First-principles data

Crystal; Symmetry; Case; Theory; Remark; Result
Ta2Si (ditantalum silicide); I4/mcm; -1.6% uniaxial strain along [100]; DFT-PBEsol; -; "density of states within about 0.2 eV of the Fermi level 0.550 states/eV per atom; energy relative to the unstrained cell 3.116 meV/atom; uniaxial stress, positive in tension -3.922 GPa"
TaW3; Immm; +3% biaxial strain in the (100) plane; DFT (LDA); -; "density of states within about 0.2 eV of the Fermi level 0.424 states/eV per atom; mean Fermi velocity 7.186 10⁵ m/s"
YMnC; P42/mmc; -; DFT (LDA); not the ground state; "density of states within about 0.2 eV of the Fermi level 1.027 states/eV per atom; spin polarisation near the Fermi level -44.97 %; largest spin moment on one atom 2.016 μB"
CoNi2InSb; P-6m2; +1.5% uniaxial strain along [1-100], other dimensions held; DFT-PBEsol; -; "density of states within about 0.2 eV of the Fermi level 0.891 states/eV per atom; energy relative to the unstrained cell 2.382 meV/atom; uniaxial stress, positive in tension 3.390 GPa"
Mg3Y3RhAgCu; P-6; -; DFT (LDA); doubtful; density of states within about 0.2 eV of the Fermi level 0.834 states/eV per atom
MnNiZn4Cd2; P4/mmm; -; EV93; -; "density of states within about 0.2 eV of the Fermi level 0.383 states/eV per atom; spin polarisation near the Fermi level -14.40 %; largest spin moment on one atom 3.339 μB"
YPdGeSi; Cmcm; -; DFT-PBEsol; -; density of states within about 0.2 eV of the Fermi level 0.312 states/eV per atom
Au (gold); -; +1.2% uniaxial strain along [110]; DFT (LDA); -; "density of states within about 0.2 eV of the Fermi level 0.282 states/eV per atom; mean Fermi velocity 13.46 10⁵ m/s"
Hf2TaSe6; R-3; -0.8% biaxial strain in the (0001) plane; r²SCAN+D3(BJ); -; "density of states within about 0.2 eV of the Fermi level 0.383 states/eV per atom; energy relative to the unstrained cell 1.577 meV/atom; mean in-plane stress, positive in tension -1.295 GPa"
ScTiPd6; P4/mmm; +2% biaxial strain in the (001) plane, other dimensions held; OFR2; doubtful; density of states within about 0.2 eV of the Fermi level 0.527 states/eV per atom
ordered Sn0.25Ge0.75; R3m; at 0.5 GPa; DFT-r2SCAN; -; density of states within about 0.2 eV of the Fermi level 0.033 states/eV per atom
V4AuAlC2; P-6m2; -; DFT-r2SCAN; -; "density of states within about 0.2 eV of the Fermi level 0.496 states/eV per atom; shear modulus (Hill average) 117.0 GPa; Young's modulus (Hill average) 292.9 GPa; elastic constant C11 362.1 GPa; elastic constant C12 103.7 GPa; elastic constant C13 123.6 GPa"
CrV2NbN4; C2/m; -; DFT-r2SCAN; -; "density of states within about 0.2 eV of the Fermi level 0.514 states/eV per atom; spin polarisation near the Fermi level 35.28 %; largest spin moment on one atom 2.362 μB"
YRuAu; Imma; on the lattice of YRuIr; DFT-r2SCAN; -; density of states within about 0.2 eV of the Fermi level 0.726 states/eV per atom
Zr3O; R-3c; -; SCAN+rVV10; -; density of states within about 0.2 eV of the Fermi level 0.389 states/eV per atom
PdSi (palladium monosilicide); P6_3/mmc; at 3 GPa; DFT-HSE06; -; "density of states within about 0.2 eV of the Fermi level 0.353 states/eV per atom; mean Fermi velocity 9.591 10⁵ m/s"
Nb2Ag; Cmmm; -; mTASK; -; density of states within about 0.2 eV of the Fermi level 0.781 states/eV per atom
Ru7IrNi2; P3m1; -; TM; -; density of states within about 0.2 eV of the Fermi level 0.943 states/eV per atom
Au4CuBi4; I-42m; at 4 GPa; DFT-PBEsol; -; density of states within about 0.2 eV of the Fermi level 0.448 states/eV per atom
Hf5Cr; Cmmm; -; EV93; -; density of states within about 0.2 eV of the Fermi level 1.177 states/eV per atom
Ta2B (ditantalum boride); I4/mcm; +1.5% uniaxial strain along [100]; vdW-DF-cx; -; density of states within about 0.2 eV of the Fermi level 0.475 states/eV per atom
InAl2; P-3m1; -1% biaxial strain in the (0001) plane; rSCAN; -; "density of states within about 0.2 eV of the Fermi level 0.402 states/eV per atom; mean Fermi velocity 13.39 10⁵ m/s"
CaS2 (calcium disulfide); P-3m1; -; r²SCAN+D3(BJ); -; "density of states within about 0.2 eV of the Fermi level 1.090 states/eV per atom; mean Fermi velocity 2.586 10⁵ m/s; energy relative to the Pna21 structure 795.1 meV/atom"
FeCoPt; P6_3/mmc; at 3 GPa; DFT-r2SCAN; -; "density of states within about 0.2 eV of the Fermi level 0.288 states/eV per atom; spin polarisation near the Fermi level -9.08 %; largest spin moment on one atom 3.075 μB"